Formula; Symmetry; Case; Method; Atomic volume [Å^3/atom]
CuIr2Zr3; Cmmm; -4.5% [001] uniaxial strain; DFT-PBEsol; 17.1
Pd5Si3; Cmmm; -; PET-OMat-S (machine-learned potential); 14.5
Pt2SSe5Ti; P3m1; +2% biaxial strain parallel to (0001); rev-vdW-DF2; 21.1
CoNi3Cu4; P4mm; -; DFT (r2SCAN); 11.0